Computed values

Q: What does HSE give for Sc2SiO5 in I41/amd?
A: The theoretical electronic band gap is 4.5 eV.

Q: What does PET-OMAD-S (machine-learned potential) give for Pd2CuAl in Pmmm (remark: doubtful: it relaxed to a cell whose proportions differ from the given one's by over 8%)?
A: The Hill shear modulus is 59.45 GPa, the Young's modulus (Voigt–Reuss–Hill average) is 159.4 GPa, the Poisson's ratio (Voigt–Reuss–Hill average) is 0.341, the longitudinal sound velocity v_l (polycrystalline) is 5.116 km/s, the aggregate shear-wave velocity V_S is 2.516 km/s and the elastic-constant Debye temperature T_D is 354.0 K.

Q: What does GGA-PBEsol give for palladium incorporated on the cobalt sublattice in Fe2CoGe in F-43m, #216 (1-in-8 replacement)?
A: The a is 5.664 Å, the average bond length at the dopant site (8 nearest neighbors) is 2.530 Å and the change in cell volume per atom is 1.908 %.

Task: estimate the optB88-vdW result for tin incorporated on the germanium sublattice (9-fold site) in WCoGe in P31m, #157 (1-in-9 replacement) (remark: doubtful: it includes the strain energy of another functional's geometry).
Answer: substitutional energy 1.2 eV

Q: What does HSE give for neutral platinum on the germanium site (next to 1 Ni and 8 Pt) in Pt5NiGe3 in Cm, #8 (27-site supercell, all Δμ = 0 relative to the elemental phases) (remark: doubtful: it includes the strain energy of another functional's geometry)?
A: The ΔE_f is 2.3 eV.

Q: What does GGA-PBEsol give for As substituting for Cr in Cr3Si in Pm-3n (1 in 24)?
A: The density of states within about 0.4 eV of the Fermi energy is 0.723 states/eV per atom.

Task: estimate the r²SCAN result for Cs6KNaS4 in I-42m, #121.
Answer: volume per atom 42 Å^3/atom

Task: estimate the GGA-PBEsol result for aluminum incorporated on the arsenic sublattice in MgRuAs in Pnma, #62 (1-in-8 replacement).
Answer: density of states within about 0.4 eV of the Fermi energy 0.438 states/eV per atom

Task: estimate the HSE result for a (110) slab of Ni3InAl2 (ca. 8 Å thick, in the ordered crystal's own setting, outermost Al sites occupied by Ga).
Answer: density of states within about 0.2 eV of the Fermi energy 0.355 states/eV per atom

Q: What does GGA-PBEsol give for the (100) face of TiAl6 in C2/m, #12 (9.5 Å thick film)?
A: The density of states within about 0.2 eV of the Fermi energy is 0.594 states/eV per atom.

Q: What does GGA-PBEsol give for the (110) face of Cs2NbBr2I4 in C2/m, #12 (20.4 Å thick film)?
A: The surface energy is 0.1 J/m².

Task: estimate the r²SCAN result for Ga3AlN2As2 in Cm, #8.
Answer: volume per atom 16 Å^3/atom

Task: estimate the HISS result for VMoMnFeAl in R3m, #160.
Answer: theoretical electronic band gap 0.0 eV

Q: What does r2SCAN+SOC give for the (0001) face of Pt2AgTe3 in P-3m1, #164 (10.3 Å thick film)?
A: The work function φ is 4.7 eV.

Task: estimate the PET-OMat-S (machine-learned potential) result for FeCoPdNi in P4mm, #99 (remark: without LO-TO splitting).
Answer: highest Γ-point phonon frequency 247 cm-1

Task: estimate the GGA-PBEsol result for BaIrPtO6 in P312 (remark: doubtful).
Answer: volume per atom 15 Å^3/atom

Task: estimate the r2SCAN+SOC result for Sc3AsS2 in P-3m1, #164.
Answer: density of states within about 0.2 eV of the Fermi energy 0.447 states/eV per atom

Q: What does PBEsol+DMFT give for Mo3VS6Se2 in Cm?
A: The largest screened d-shell local moment in the paramagnetic phase is 0.247 Bohr magnetons and the maximum equal-time d-shell moment is 1.793 Bohr magnetons.

Task: estimate the CHGNet 0.3.0 (machine-learned potential) result for Sc3VO6 in R-3, #148.
Answer: elastic stiffness constant C11 190.2 GPa, elastic stiffness constant C12 133.0 GPa, elastic stiffness constant C13 111.4 GPa, elastic stiffness constant C33 178.0 GPa and elastic stiffness constant C44 22.72 GPa

Q: What does LDA give for Au3Ag in Cmmm, #65 (remark: doubtful)?
A: The density of states within about 0.4 eV of the Fermi energy is 0.267 states/eV per atom.

Task: estimate the HSE result for the neutral silicon self-interstitial in ordered Ge0.6Si0.4 in Imm2, #44 (30-site supercell).
Answer: theoretical largest spacing between adjacent energy levels near the Fermi level 0.287 eV and theoretical occupied-unoccupied gap 0.000 eV
In experiments on Ge0.6Si0.4 (alloy, amorphous), the optical gap is 1.53 eV (film, hydrogenated (about 10 at.% H), E04 gap (absorption 10^4 cm-1), photothermal deflection spectroscopy).

Task: estimate the r²SCAN result for Hf substituting for La in BaLa2ZnS5 in I4/mcm (1 in 8) (remark: doubtful).
Answer: substitutional energy 3.5 eV

Task: estimate the r2SCAN+rVV10 result for the (100) face of Ti2Co3Al in Cmmm, #65 (8.2 Å thick film) (remark: doubtful).
Answer: theoretical electronic band gap 0.0 eV

Task: estimate the vdW-DF2 result for arsenic incorporated on the selenium sublattice (site 2 of 3) in V2Sn2S5Se3 in Pm, #6 (1-in-6 replacement).
Answer: total magnetization of the cell 4.126 Bohr magnetons and largest local magnetic moment (spin contribution) 1.214 Bohr magnetons